{"compound": "CsKLi4LaAcAs4", "space_group": "Cm", "method": "WC", "remark": "doubtful: it includes the strain energy of another functional's geometry", "formation energy referenced to the C2/m phases of K2Li4LaAcAs4 and Cs2Li4LaAcAs4 [meV atom⁻¹]": 7.264}